Simulation summary

## NaMnO2 (space group P2/c), Co substituting for Mn, 1 in 8
DFT-PBE results
substitution energy: 2.33 eV

## GaInCu2O4 (space group P-3m1, No. 164), Si atom occupying a Ga lattice site (Si_Ga), 1/4 substitution
PET-MAD-S 1.6 (machine-learned potential) results
substitution energy: -0.11 eV

## ZnCaO2 (space group P3m1, No. 156), Ag atom occupying a Ca lattice site (Ag_Ca) (site 1 of 3), 1/12 substitution
DFT-PBEsol results
substitution energy: 6.30 eV

## CSi5 (space group P-6m2), Sb substituting for Si (site 5 of 5), 1 in 30
AM05 results
remark: doubtful: it includes the strain energy of another functional's geometry
substitution energy: 1.36 eV

## ordered W0.5Mo0.5Se2 (space group Pmma, No. 51), S atom occupying a Se lattice site (S_Se) (next to 2 Mo and 1 W), 1/16 substitution
PBE+D3(BJ) results
substitution energy: -0.52 eV

## Sc2GaN3 (space group P-3m1), Cd substituting for Ga, 1 in 4
PBE+D2 results
remark: doubtful: it includes the strain energy of another functional's geometry
substitution energy: 2.80 eV

## pyrite-type PtSb2 (space group Pa-3), Cu substituting for Pt, 1 in 8
PET-OMat-S (machine-learned potential) results
substitution energy: 1.73 eV

## NbVSe2S2 (space group P3m1, No. 156), As atom occupying a Se lattice site (As_Se) (next to 3 Nb), 1/8 substitution
rev-vdW-DF2 results
substitution energy: 1.09 eV

## ordered Hf0.5Zr0.5C (space group R-3m, No. 166), N atom occupying a C lattice site (N_C), 1/14 substitution
DFT-PBEsol results
substitution energy: -2.43 eV

## ZnNiSb (space group F-43m, No. 216), Au atom occupying a Ni lattice site (Au_Ni), 1/8 substitution
DFT-PBE results
remark: doubtful: it includes the strain energy of another functional's geometry
substitution energy: 0.51 eV

## Li2TaNbO6 (space group R-3), Ti substituting for Nb, 1 in 4
DFT-PBEsol results
remark: doubtful
substitution energy: 1.68 eV

## V3GeN (space group Cmcm, No. 63), O atom occupying a N lattice site (O_N), 1/6 substitution
DFT (LDA) results
remark: doubtful: it includes the strain energy of another functional's geometry
substitution energy: -0.62 eV

## Cu4YLi (space group F-43m, No. 216), Ag atom occupying a Cu lattice site (Ag_Cu), 1/16 substitution
MACE-MPA-0 (machine-learned potential) results
substitution energy: 0.13 eV

## Pt2Ni3 (space group C2/m), Zn substituting for Ni (site 1 of 2), 1 in 18
DFT-PBE results
substitution energy: -0.67 eV

## NbVS4 (space group P-6m2, No. 187), Co atom occupying a vanadium lattice site (Co_V), 1/4 substitution
DFT-PBEsol results
remark: doubtful: it includes the strain energy of another functional's geometry
substitution energy: 1.78 eV

## Al4Se3S (space group P3m1), Ge substituting for Al (site 2 of 4), 1 in 16
r2SCAN+D3(BJ) results
substitution energy: 2.05 eV

## face-centered cubic Pd, Zn substitutional (Zn_Pd), 1/27 substitution
MACE-MPA-0 (machine-learned potential) results
substitution energy: -1.45 eV

## Nb5Si3 (space group Fmmm, No. 69), Zn atom occupying a Si lattice site (Zn_Si) (10-fold site), 1/12 substitution
DFT-PBEsol results
substitution energy: 1.67 eV

## MoReS3Te (space group P3m1), Bi substituting for Te, 1 in 4
PET-MAD-S 1.6 (machine-learned potential) results
remark: doubtful: it includes the strain energy of another functional's geometry
substitution energy: -0.07 eV

## ordered Hf0.75Zr0.25Se2 (space group P-3m1, No. 164), Cl atom occupying a Se lattice site (Cl_Se) (site 3 of 4), 1/24 substitution
PBE+D3(BJ) results
substitution energy: -0.47 eV

## AlGa5N3P3 (space group P3m1, No. 156), C atom occupying a N lattice site (C_N) (next to 3 Al and 1 Ga), 1/9 substitution
DFT-PBEsol results
remark: doubtful
substitution energy: 2.11 eV

## HfWSe2Te2 (space group P-6m2, No. 187), Sb atom occupying a Te lattice site (Sb_Te), 1/8 substitution
r2SCAN+D3(BJ) results
remark: doubtful: the cell's symmetry or starting geometry may have kept it from a lower structure
substitution energy: 1.00 eV

## HfSiC2 (space group R3m, No. 160), P atom occupying a C lattice site (P_C) (next to 1 Hf and 3 Si), 1/14 substitution
DFT (LDA) results
substitution energy: -0.92 eV

## LiPdGa2 (space group Fm-3m), Pb substituting for Ga, 1 in 16
MACE-MPA-0 (machine-learned potential) results
substitution energy: 1.07 eV

## Ni2YSi2 (space group I4/mmm, No. 139), In atom occupying a Si lattice site (In_Si), 1/10 substitution
PET-MAD-S 1.6 (machine-learned potential) results
substitution energy: 1.68 eV

## SnSi2CGe2 (space group P1), P substituting for C (3-fold site), 1 in 6
DFT (LDA) results
remark: doubtful: it includes the strain energy of another functional's geometry
substitution energy: -2.66 eV

## MoZrN2 (space group P-6m2, No. 187), O atom occupying a N lattice site (O_N), 1/18 substitution
DFT-PBE results
substitution energy: -1.51 eV

## CdKSb (space group P4/nmm, No. 129), In atom occupying a Cd lattice site (In_Cd), 1/8 substitution
DFT-PBEsol results
substitution energy: 0.17 eV

## Pd2SrGe2 (space group I4/mmm, No. 139), La atom occupying a Sr lattice site (La_Sr), 1/5 substitution
DFT-PBEsol results
remark: doubtful: it includes the strain energy of another functional's geometry
substitution energy: -0.47 eV

## Cd4Mg2S5Se (space group P3m1, No. 156), In atom occupying a Mg lattice site (In_Mg) (next to 1 S and 3 Se), 1/6 substitution
DFT (LDA) results
remark: doubtful: it includes the strain energy of another functional's geometry
substitution energy: 2.60 eV

## Ti2ZrSr3O9 (space group P-3, No. 147), Nb atom occupying a Ti lattice site (Nb_Ti), 1/6 substitution
DFT-PBEsol results
remark: doubtful
substitution energy: 1.47 eV

## cubic SnBaO3 (space group Pm-3m, No. 221), Al atom occupying a Sn lattice site (Al_Sn), 1/8 substitution
DFT-PBE results
remark: doubtful
substitution energy: -1.28 eV